First-principles data

- NiCu3Al2 (space group P3m1, no. 156), Al-site Zn (ZnAl) (site 1 of 4), 8.33% Zn substitution: r2SCAN meta-GGA unit-cell edge length a 2.654 Å, c lattice constant 24.44 Å, mean dopant–neighbour distance over the 12 closest atoms 2.609 Å, relative change in volume per atom -0.281 %
- Fe5Ga3 (space group Cmmm, no. 65), neutral H interstitial (H(i)), Fe-rich limit, 32-atom supercell: r²SCAN+rVV10 (remark: doubtful: it includes the strain energy of another functional's geometry) defect formation energy 0.42 eV